Computed values

| compound | space group | method | remark | ΔHf [eV/atom] | observed |
|---|---|---|---|---|---|
| double perovskite TiLa₂MgO₆ | - | hybrid DFT (HSE06) | - | -3.4 | - |
| CdBaS₂O₈ | R-3 | hybrid DFT (HSE06) | doubtful: it includes the strain energy of another functional's geometry | -1.9 | - |
| rubidium tellurate | I-42m | SevenNet-0+D3(BJ) (machine-learned potential) | - | -1.4 | - |
| potassium lithium fluoride (KLi₂F₃) | Immm | AM05 | - | -3.0 | - |
| Sn₆S₂Se₃Te | C2/m | DFT (r2SCAN) | doubtful: it includes the strain energy of another functional's geometry | -0.4 | - |
| scandium yttrium nitride (Sc₅Y₃N₈) | P4mm | DFT (LDA) | doubtful: it includes the strain energy of another functional's geometry | -2.2 | - |
| ordered Zr₀.₅Ti₀.₅O₂ | Pc | DFT (PBEsol) | doubtful: two programs disagree under PBEsol | -3.3 | ZrTiO4 (Pbcn): formation enthalpy = -2024.1 kJ/mol (298 K) |
| SbAlF₆ | R-3 | RPA@r2SCAN | - | -3.0 | - |
| Fe-Ru-Ga compound FeRu₃Ga₁₂ | Amm2 | r2SCAN+rVV10 | - | -0.3 | - |
| barium palladium phosphide (BaPdP) | P-6m2 | PET-OMat-S (machine-learned potential) | - | -0.9 | - |
| rubidium sodium hydride (RbNa₂H₃) | Immm | r2SCAN+D3(BJ) | - | -0.3 | - |
| Pt-Au compound Pt₃Au | P-6m2 | DFT (r2SCAN) | - | 0.1 | - |
| platinum nickel palladium silicide (Pt₄NiPd₃Si₄) | I-42m | PET-OMat-S (machine-learned potential) | - | -0.6 | - |
| Sr-Sc-Zn compound SrSc₃Zn₂ | P4/mmm | DFT (PBEsol) | - | -0.1 | - |
| Ba-Mg-La compound BaMg₃La₂ | P4/mmm | PBEsol+SOC | doubtful: it includes the strain energy of another functional's geometry | -0.1 | - |
| magnesium lead fluoride (MgPbF₆) | Fm-3m | PET-MAD-S 1.6 (machine-learned potential) | - | -2.8 | - |